Simulation summary

Within phonons at Γ and the response to a field (r2SCAN), HfO4Sn in Cmmm is found to have an ε_static as supplied to AMSET of 16.4 and an effective energy of the polar optical phonons of 73 meV.
Within anisotropic Eliashberg theory in r2SCAN, D022 NbAl3 in I4/mmm is found to have a r2SCAN superconducting critical temperature from the anisotropic Eliashberg equations of 0.0 K. As measured, NbAl3 (tI8 (Al3Ti type), I4/mmm) has a superconducting temperature of 0.64 K.
Within Boltzmann equation in r2SCAN, Ga4GeSb2Te in I-4 (temperature: 300) is found to have a Tr(κL)/3 at room temperature from DFT (r2SCAN) and the Boltzmann transport equation of 13.27 W/m·K, a κ_lat along the lowest-conductivity axis (T = 300 K, r²SCAN) of 11.89 W/m·K, a r2SCAN anisotropy ratio (max/min) of the lattice thermal conductivity κL at room temperature of 1.17, a mean fractional phonon linewidth ⟨Γ/ω⟩ at room temperature from r²SCAN of 0.7 % and a fraction of the phonon thermal conductivity carried by interband tunneling at room temperature (r2SCAN BTE) of 0.64 %.
a (113)-oriented Al8W3 surface in C2/m was studied in r²SCAN, where its surface energy per unit area equals 1.7 J/m².
AgIn2Sm in P4/mmm was studied in r²SCAN, where its heat of formation equals -0.4 eV atom⁻¹.
GaMnSn in I4/mmm was studied in r²SCAN (remark: the magnetic order is undecided), where its maximum on-site magnetic moment equals 3.63 μ_B, its spontaneous magnetization equals 0.00 T, its Fermi-level spin polarization magnitude equals 0.00 % and its ferromagnetic stabilization energy relative to the lowest competing magnetic order equals -4 meV per magnetic atom.
Within r2SCAN, for its lowest face, Ag3Ba2Bi4Li in P-4m2 is found to have a surface energy γ of 0.47 J/m² and a work function of 3.93 eV.
Within r2SCAN+rVV10, a (331)-oriented Bi2K surface in Fd-3m is found to have a surface energy per unit area of 0.3 J/m².